Calculated properties

- Bi2Ge2As2Se3 [P-3m1]: r²SCAN+D4 formation energy -0.2 eV/atom
- LaCo4Ni [Cmmm]: DFT-r2SCAN formation energy 0.0 eV/atom